DFT results

We ran a mean-field microkinetic model on r2SCAN+rVV10//rev-vdW-DF2 (worse than guessing on published processes) on thermal ALD of RhSi on Si-terminated MnP-type RhSi(011) (axes b < a < c) from Rh(Me-amd)(CO)2, then SiH3CH3 (doses: 10 Pa for 2 s then 100 Pa for 10 s, with 5 s purges, Me-amd: N,N'-dimethylacetamidinate) (remark: this model missed its lab check; growth from the precursor alone may be false; the precursor already loosens a ligand as it lands; the model has no sink for the precursor's carbon, so any that stays limits growth; no growth of RhSi, with solid C favoured; that may be false, as this functional puts deposition too far uphill) and found that its net growth per cycle of rhodium at a deposition temperature of 100 °C is 0.00 atoms/nm² and its net growth per cycle of silicon at a deposition temperature of 100 °C is 0.00 atoms/nm². We ran a mean-field microkinetic model on r2SCAN+rVV10//rev-vdW-DF2 (worse than guessing on published processes) on rhodium thermal ALD on the Rh(111) surface by alternating RhCl3 and HCOOH pulses (doses: 10 Pa for 2 s then 100 Pa for 10 s, with 5 s purges) (remark: this model missed its lab check; the slab's lower magnetic state isn't used; no growth of Rh; that may be false, as this functional puts deposition too far uphill) and found that its net growth per cycle of rhodium at a deposition temperature of 100 °C is 0.00 atoms/nm².